HfTaNb in P3m1, Zr_Nb, substituted fraction x = 1/9 by r2SCAN+D3(BJ)-ATM+SOC (remark: doubtful: it includes the strain energy of another functional's geometry) => substitution energy 0.24 eV
Rh3AuZn4 in Pmmm, Al substituting for Zn (next to 4 Au and 4 Rh), 1 in 16 by MACE-MPA-0 (machine-learned potential) => substitution energy -1.09 eV
MgCdZn6S8 in P-42m, In_Zn (site 1 of 3), substituted fraction x = 1/12 by r²SCAN => substitution energy 1.80 eV
Hf2CoGe2 in Cmmm, Ni substituting for Co, 1 in 6 by HSE (remark: doubtful: it includes the strain energy of another functional's geometry) => substitution energy -0.71 eV
Sn4S3Se3Te2 in Pm, As_S (site 3 of 3), substituted fraction x = 1/6 by DFT-LDA (remark: doubtful: it includes the strain energy of another functional's geometry) => substitution energy 1.11 eV
In2AsSb in Pm, Sn_Sb (site 3 of 3), substituted fraction x = 1/6 by r2SCAN-L (remark: doubtful: it includes the strain energy of another functional's geometry) => substitution energy 0.91 eV
monoclinic tungsten diphosphide, Sr_W, substituted fraction x = 1/12 by r2SCAN+SOC => substitution energy 3.06 eV
Ta5VCN5 in P3m1, Sn substituting for V, 1 in 4 by HSE (remark: doubtful: it includes the strain energy of another functional's geometry) => substitution energy 5.86 eV
MgMn2O8, Re_Mn in a sheet, substituted fraction x = 1/6 by r2SCAN+rVV10 (remark: doubtful: it includes the strain energy of another functional's geometry) => substitution energy -2.86 eV
SrIr2P2 in P3_2, Ni_Ir (site 2 of 2), substituted fraction x = 1/18 by SevenNet-0 (machine-learned potential) => substitution energy -0.12 eV
CsCl-type CoFe, Ag_Fe, substituted fraction x = 1/16 by GGA-PBEsol => substitution energy 1.23 eV
Ta5Al3C in P-31m, In_Al, substituted fraction x = 1/18 by HSE => substitution energy 1.33 eV